Calculated properties

We ran r²SCAN+rVV10 on ScZn2Ga2 (100) (space group I4/mmm, no. 139) (3.9 Å thick film) and found that its E_surf is 1.40 J/m2.
When Ti5Ru4Zn (space group P4/mmm) is calculated with DFT-PBEsol, the V/N is 14.3 Å³ per atom.
When BaIrRh2In4 (space group R-3m, no. 166) is calculated with DFT-r2SCAN, the V/N is 22.6 Å³ per atom.
When the (010) surface of HfNiGe (space group Pnma) (5.7 Å film) is calculated with DFT (LDA) (remark: doubtful: it includes the strain energy of another functional's geometry), the E_surf is 2.55 J/m2.
We ran v2-sregTM on NbPt9Ga2 (space group P4/mmm, no. 123) and found that its near-Fermi-level density of states (DOS, window half-width ≈ 0.4 eV) is 0.451 states/eV per atom.
When a neutral missing silver atom (next to 4 Ag, 4 Al and 4 Cu) in Ag4CuAl3 (space group P2/m, no. 10) (32-atom host supercell) is calculated with DFT-r2SCAN, the near-Fermi-level density of states (DOS, window half-width ≈ 0.4 eV) is 0.253 states/eV per atom.
We ran HSE06+D3 on In2Al4Te5Se (space group Cm, no. 8) and found that its mean interatomic distance between aluminum and its 4 nearest neighbouring atoms is 2.636 angstrom.
When NbNiSi (space group Pnma, no. 62) is calculated with vdW-DF-cx (remark: doubtful: it includes the strain energy of another functional's geometry), the ΔHf is -0.74 eV per atom.
When an iodine atom occupying a tellurium lattice site (site 2 of 3) in ordered MoSe1.25Te0.75 (space group Pm, no. 6) (1 out of 6) is calculated with rVV10, the computed largest spacing between adjacent energy levels near the Fermi level is 0.521 eV and the computed occupied-unoccupied gap is 0.000 eV.
We ran DFT-r2SCAN on La2Cu2Ga (space group C2/m) and found that its cell parameter a is 7.014 angstrom, its b-axis lattice constant is 9.184 angstrom and its cell parameter along the c axis is 4.338 angstrom.
When a neutral missing manganese atom (next to 2 Mn and 6 Sb) in Mn4SnSb3 (space group P-6m2, no. 187) (32-atom cell, μi = μi(pure element)) is calculated with SevenNet-0 (machine-learned potential), the formation energy is 0.34 eV.
When Ti2TaAl9 (100) (space group C2/m, no. 12) (6.8 Å thick film) is calculated with optB88-vdW, the near-Fermi-level density of states (DOS, window half-width ≈ 0.2 eV) is 0.837 states/eV per atom.
We ran mBEEF on a tantalum atom occupying a titanium lattice site (site 1 of 3) in Ti10Ga6C (space group P-31m, no. 162) (doped with 3.33% tantalum) and found that its near-Fermi-level density of states (DOS, window half-width ≈ 0.4 eV) is 0.853 states/eV per atom.
When Ca3Au4Ge2 (space group C2/m, no. 12) is calculated with SOGGA (remark: doubtful: it includes the strain energy of another functional's geometry), the ΔHf is -0.66 eV per atom.
We ran DFT-r2SCAN on a bromine atom occupying a tellurium lattice site (site 3 of 4) in a sheet of ordered HfSe1.2Te0.8 (1 out of 8) and found that its work function is 4.71 eV.
We ran DFT-PBEsol on CuMnNiGeO6 (space group R3) (remark: not the ground state; doubtful) and found that its V/N is 9.5 Å³ per atom.
When c-TiS2 is calculated with DFT-PBEsol, the VRH shear modulus G is 31.43 GPa, the Hill-averaged Young's modulus is 78.86 GPa, the elastic tensor component C11 is 83.69 GPa, the elastic tensor component C12 is 38.47 GPa, the elastic tensor component C44 is 39.19 GPa and the ν_VRH is 0.255.
We ran DFT-HSE06 on Lu2Ge2O7 (space group C2/m, no. 12) and found that its computed Eg^dir is 5.741 eV.
We ran DFT-PBEsol on NiCu2Al2 (010) (space group Cm, no. 8) (5.3 Å thick film) and found that its E_surf is 1.93 J/m2.
When a neutral missing arsenic atom (next to 1 Al and 3 Ga) in Ga3Al5P4As4 (space group R3m, no. 160) (48-atom host supercell) is calculated with r²SCAN+D3(BJ)-ATM (remark: doubtful), the total spin moment per cell is 1 Bohr magnetons and the largest atomic spin magnetic moment is 0.121 Bohr magnetons.
We ran DFT-HSE06 on CuHg2BS4 (100) (space group I-4, no. 82) (5.4 Å thick film) and found that its EA is 3.15 eV.
When LiAgCdGeSe3Te (space group P1, no. 1) is calculated with DFT-r2SCAN, the energy relative to the composition-weighted average of Li2CdGeSe3Te and Ag2CdGeSe3Te in their Cm forms is -1.866 meV per atom.
We ran WC on C40 TaGe2 and found that its near-Fermi-level density of states (DOS, window half-width ≈ 0.4 eV) is 0.322 states/eV per atom.
We ran DFT-HSE06 on a neutral missing silver atom in CaAgRhH6 (space group F-43m, no. 216) (72-atom host supercell) and found that its computed largest spacing between adjacent energy levels near the Fermi level is 3.427 eV and its computed occupied-unoccupied gap is 0.000 eV.